{"formula": "antifluorite lithia", "case": "-2% biaxial strain in the (001) plane", "xc": "LDA", "strain energy per atom [meV atom⁻¹]": 5.372, "mean in-plane normal stress in the tension-positive convention [GPa]": -5.336}
{"formula": "ordered Si0.5Ge0.5", "sg": "P-6m2, hexagonal", "case": "+2.4% biaxial strain in the (0001) plane", "xc": "PBE", "strain energy per atom [meV atom⁻¹]": 14.18, "mean in-plane normal stress in the tension-positive convention [GPa]": 4.080}
{"formula": "NaCl-type scandium monoselenide", "case": "+1.5% uniaxial strain along [110], other dimensions held", "xc": "SevenNet-l3i5 (machine-learned potential)", "strain energy per atom [meV atom⁻¹]": 1.699, "stress along the uniaxial loading direction (positive for tension) [GPa]": 1.742}
{"formula": "beta-MoB2", "sg": "R-3m", "case": "+1.5% biaxial strain in the (0001) plane", "xc": "PET-OMat-S (machine-learned potential)", "strain energy per atom [meV atom⁻¹]": 7.687, "mean in-plane normal stress in the tension-positive convention [GPa]": 8.592}
{"formula": "ordered Sn0.5Ge0.5S0.5Se0.5", "sg": "R3m, rhombohedral", "case": "+3% biaxial strain in the (0001) plane, other dimensions held", "xc": "RPBE", "strain energy per atom [meV atom⁻¹]": 13.96, "mean in-plane normal stress in the tension-positive convention [GPa]": 2.536}
{"formula": "hexagonal diamond Si", "sg": "P63/mmc", "case": "+1.5% uniaxial strain along [11-20]", "xc": "r2SCAN", "strain energy per atom [meV atom⁻¹]": 2.520, "stress along the uniaxial loading direction (positive for tension) [GPa]": 2.664}
{"formula": "BaCu2S2", "sg": "I4/mmm", "case": "-1.5% biaxial strain in the (001) plane", "xc": "PBEsol", "strain energy per atom [meV atom⁻¹]": 4.605}
{"formula": "BaAlGeH", "sg": "P3m1, trigonal", "case": "+1.6% uniaxial strain along [0001]", "xc": "SevenNet-0 (machine-learned potential)", "strain energy per atom [meV atom⁻¹]": 0.561, "stress along the uniaxial loading direction (positive for tension) [GPa]": 0.509}
{"formula": "hcp titanium", "case": "+1.6% biaxial strain in the (0001) plane, other dimensions held", "xc": "PET-MAD-S 1.6 (machine-learned potential)", "strain energy per atom [meV atom⁻¹]": 6.727, "mean in-plane normal stress in the tension-positive convention [GPa]": 3.819}
{"formula": "cubic boron monoarsenide", "case": "-1.2% biaxial strain in the (001) plane", "xc": "PET-OMat-S (machine-learned potential)", "strain energy per atom [meV atom⁻¹]": 3.962, "mean in-plane normal stress in the tension-positive convention [GPa]": -3.759}
{"formula": "B1 calcium monotelluride", "case": "-2% biaxial strain in the (111) plane", "xc": "vdW-DF", "strain energy per atom [meV atom⁻¹]": 5.675, "mean in-plane normal stress in the tension-positive convention [GPa]": -1.402}
{"formula": "2H-SiC", "sg": "P63mc", "case": "-0.5% biaxial strain in the (10-10) plane", "xc": "PBE", "strain energy per atom [meV atom⁻¹]": 1.127, "mean in-plane normal stress in the tension-positive convention [GPa]": -2.740}